DFT results

Formula, System, Method, Remark, Smallest of the three pseudocubic lattice parameters [Å], Second-longest pseudocubic lattice parameter [Å], Longest pseudocubic lattice parameter [Å]
"Gd,Ge-codoped t-HfO₂ (P42/nmc) with 12.5% Gd and 6.25% Ge on the cation sublattice and 3.12% of O sites vacant for charge compensation", "stress-free, Hf₂₆Gd₄Ge₂O₆₂ SQS supercell, one configuration", r²SCAN+rVV10, "not checked against measurements; the tetragonal cell is distorted, and is tetragonal only on average", 5.085, 5.126, 5.131
"monoclinic Hf₀.₅Zr₀.₅O₂ (P21/c) alloyed with Al and W at 6.25% and 3.12% of the metal sites, respectively", "stress-free, Zr₁₅Hf₁₄Al₂WO₆₄ SQS supercell, one configuration", r²SCAN+rVV10, not checked against measurements, 5.091, 5.147, 5.301
polar orthorhombic (Pca21) Hf0.5Zr0.5O2 with Sc on 6.25% of the cation sites and compensating vacancies on 1.56% of the O sites, "clamped to the polar phase's (111) plane at -2% biaxial strain, in its own lowest orientation, one quasi-random Hf15Zr15Sc2O63 cell", r2SCAN meta-GGA, not checked against measurements, 5.023, 5.057, 5.207
monoclinic (P21/c) ZrO2 with Sc on 3.12% of the cation sites and Nb on 3.12% of the cation sites, "stress-free, one quasi-random Zr30ScNbO64 cell", DFT-LDA, not checked against measurements, 5.077, 5.173, 5.234